r2SCAN+rVV10 run on unsupported 6-cation-layer Hf0.5Zr0.5O2 (-111) slab cleaved from the monoclinic P21/c phase, Hf and Zr in alternate planes, bare, doped with 1 Ce for Hf per 44 Å² cell, dopants in the outermost cation layer (remark: not checked against measurements) finished: effective coordination number averaged over Ce sites = 5.3, ⟨d_bond⟩ of Ce = 2.226 Å, avg. Ce partial charge (Bader) = 2.37 e, average change in bond vectors far from the dopants = 0.00 Å